{"formula": "Si2V", "sg": "P6222", "case": "interstitial He, under 1 bar of He, if no compound forms", "xc": "DFT-r2SCAN", "remark": "not checked against measurements", "log₁₀ solubility of He (He/host atomic ratio) at 100 °C": -77.9, "log₁₀ solubility of He (He/host atomic ratio) at 400 °C": -46.0, "log₁₀ solubility of He (He/host atomic ratio) at 800 °C": -31.1}
{"formula": "polar orthorhombic (Pca21) Hf0.5Zr0.5O2 with La on 6.25% of the cation sites and W on 3.12% of the cation sites", "case": "stress-free, one quasi-random Zr15Hf14La2WO64 cell", "xc": "r²SCAN+rVV10", "La effective coordination number": 6.8, "mean bond length at La sites [angstrom]": 2.372, "Hf effective coordination number": 6.6, "mean bond length at Hf sites [angstrom]": 2.132, "Zr effective coordination number": 6.7, "mean bond length at Zr sites [angstrom]": 2.147}
{"formula": "CoSi2", "sg": "Fm-3m", "case": "randomly placed Ni atoms on Co sites, 5.8 per 100 lattice sites, or 17% of the Co sites", "xc": "r²SCAN on PBEsol geometries", "approx. Co share of PDOS(E_F) [%]": 68, "approx. Si share of PDOS(E_F) [%]": 23, "approx. Ni share of PDOS(E_F) [%]": 9}
{"formula": "Ga substituting for Si near the a-SiO2/a-InGaZnO4 interface", "case": "5.7 Å into the amorphous SiO2 from interface 2, at a site bonded to 4 O", "xc": "DFT-r2SCAN", "remark": "one site in one model; involves a charge at which the stack's own anions bond to each other; the same calculation in HSE06 missed its lab check", "Fermi level above the amorphous InGaZnO4 VBM at which charge states +1 and -1 have equal formation energy [eV]": 0.27}
{"formula": "Cu", "sg": "Fm-3m", "case": "randomly placed Ga atoms on Cu sites, 2.9 per 100 lattice sites", "xc": "r²SCAN on PBEsol geometries", "electronic density of states at the Fermi energy, N(E_F) [states/(eV atom)]": 0.27}
{"formula": "(0001) surface of β-Si3N4 covered with NH2 (6.0 nm⁻²) and NH (6.0 nm⁻²)", "case": "reaction N-H* + ZrCp(NMe2)3 → N-Zr(NMe2)3* + CpH (first ligand exchange), 1.50 nm² cell", "xc": "r²SCAN+rVV10", "position of the slab's highest filled level on the vacuum scale prior to the reaction step [eV]": -4.24, "energy of the slab's lowest unoccupied state relative to the vacuum level before reaction [eV]": -0.54, "energy of the slab's highest occupied state with respect to vacuum after reaction and desorption of any gaseous byproduct [eV]": -4.35, "vacuum-referenced LUMO level of the slab after the step and desorption of any gaseous product [eV]": -0.74}
{"formula": "Sb on one top-plane N site of the N-terminated ε-TaN(10-11) surface", "case": "Sb relaxes off the site", "xc": "rev-vdW-DF2", "remark": "this method missed its lab check on pure metals; metastable, as the impurity lies lower away from the site", "substitutional energy of Sb in place of N, referenced to gaseous SbH3 minus 3/2 H2, with N returned to gaseous NH3 minus 3/2 H2 [eV]": -0.68, "solute segregation energy (zero at the corresponding site 4.8 Å deep, negative where this site is more stable) [eV]": -9.15}
{"formula": "polar o-ZrO2 with 12.5% of the cations replaced by Y and 3.12% of the O sites left vacant as compensation", "case": "clamped to the polar phase's (111) plane at +2% biaxial strain, in its own lowest orientation, one quasi-random Zr28Y4O62 cell", "xc": "HSE06 on r²SCAN+rVV10 geometries", "remark": "not checked against measurements; the polar phase is strongly distorted; a more distorted form of the stress-free polar phase is lower; the best-oriented polar phase is strongly distorted", "highest occupied level relative to that of the polar Pca2_1 film, aligned at the anions [eV]": 0.00, "anion-aligned conduction band edge, with the polar Pca21 film's conduction band edge as zero [eV]": 0.00}